CoPd7 (space group Fm-3m) was studied in PBEsol+SOC (remark: doubtful), where its electronic density of states near the Fermi level (within about 0.2 eV) equals 1.705 states/eV per atom.
Within HSE, Mg3BN3 (space group P4/mmm) is found to have a computed bandgap energy of 1.28 eV.
ScInAl2N4 (space group P-4m2) (+2.4% equibiaxial strain in (001), other strain components zero) was studied in GGA-PBEsol, where its energy relative to the unstrained structure equals 15.40 meV/atom and its average in-plane stress (σxx + σyy)/2 (tensile > 0) equals 7.912 GPa.
Within r²SCAN+rVV10, Al3Ni2 (space group Immm) (under biaxial strain of -2% in the (100) plane) is found to have an electronic density of states near the Fermi level (within about 0.2 eV) of 0.404 states/eV per atom, an energy relative to the unstrained structure of 8.677 meV/atom and an average in-plane stress (σxx + σyy)/2 (tensile > 0) of -5.523 GPa.
Within r²SCAN+SOC, NbMoGe2Si2 (space group Amm2) is found to have a volume per atom of 14.8 Å³/atom.
Mg2ZnO3 (space group P4/nmm) was studied in r²SCAN, where its E_f equals -2.55 eV per atom.
Within r²SCAN, KNbO3 (space group Amm2) (under biaxial strain of -2.4% in the (001) plane) is found to have a static dielectric constant of 29.8. In experiments on unstrained KNbO3 (perovskite, Amm2), the static permittivity is 700 (298 K).
Within vdW-DF2, TiIrGeSi (space group P4mm) (keeping the RuIrGeSi lattice) is found to have an electronic density of states near the Fermi level (within about 0.2 eV) of 0.496 states/eV per atom and an average band velocity magnitude at EF of 3.962 10⁵ m/s.
Within HSE, Al2In2PAsSb2 (space group Cm) is found to have an E_f of -0.32 eV per atom.
scheelite-type HfSiO4 (space group I4_1/a) (under biaxial strain of -1.2% in the (110) plane) was studied in OFR2, where its energy relative to the unstrained structure equals 4.213 meV/atom and its average in-plane stress (σxx + σyy)/2 (tensile > 0) equals -5.579 GPa.
Within r²SCAN, Na2SnTeO6 (space group R3) (remark: doubtful: two programs disagree under PBEsol) is found to have a directionally averaged hole effective mass (harmonic mean) of 5.431 m0.
Within r²SCAN, MgLaPd2Ga (space group I-4m2) is found to have an E_f of -0.75 eV per atom.
Y3SbBi2 (space group P-3m1) was studied in HSE, where its E_f equals -1.24 eV per atom.
V4Se3S5 (space group Cm) was studied in HSE06+D3(BJ) (remark: doubtful), where its E_f equals -1.01 eV per atom.
Li3Te2 (space group P4mm) was studied in r²SCAN, where its electronic density of states near the Fermi level (within about 0.2 eV) equals 0.405 states/eV per atom, its isotropically averaged Drude plasma energy equals 3.731 eV, its free-carrier plasma energy in the ab plane equals 4.552 eV, its intraband plasma energy for polarisation parallel to the c axis equals 0.567 eV, its orientationally averaged ρλ figure of merit equals 21.14 10⁻¹⁶ Ω m² and its bulk resistivity × MFP, basal plane equals 14.23 10⁻¹⁶ Ω m².
Ca2CdZnSe4 (space group R3m) was studied in HSE, where its computed lowest direct band-gap energy E_dir equals 2.111 eV and its directionally averaged hole effective mass (harmonic mean) equals 0.525 m0.
Within PET-OMAD-S (machine-learned potential), CaPdAgSi2 (space group I-4m2) is found to have a bulk elastic modulus of 99 GPa.
MgCdHgSeTe2 (space group P1) was studied in r²SCAN+D3(BJ), where its enthalpy of mixing ΔH_mix from the Cm end members Cd2HgSeTe2 and Mg2HgSeTe2 equals -6.820 meV/atom.
Within r²SCAN, Na2GaI3 (space group Immm) (remark: without LO-TO splitting) is found to have a maximum zone-center phonon frequency (no LO-TO splitting) of 136 cm-1.
Li3NbO4 (space group I4/mmm) (+0.75% biaxial strain in the (110) plane) was studied in HSE, where its computed lowest direct band-gap energy E_dir equals 2.729 eV, its energy relative to the unstrained structure equals 0.736 meV/atom and its average in-plane stress (σxx + σyy)/2 (tensile > 0) equals 1.748 GPa.
Within GGA-PBEsol, CaNbNO2 (space group I4cm) is found to have an E_f of -2.35 eV per atom.
Within r²SCAN+rVV10, MnCo2Ge (space group Fm-3m) (under biaxial strain of -3% in the (001) plane) is found to have a volume per atom of 11.1 Å³/atom.
PbMg2SeTe2 (space group Cm) was studied in HSE, where its computed bandgap energy equals 2.01 eV.
Ag2Ru5 (space group I4/mmm) was studied in MACE-MPA-0 (machine-learned potential) (remark: without LO-TO splitting), where its maximum zone-center phonon frequency (no LO-TO splitting) equals 185 cm-1.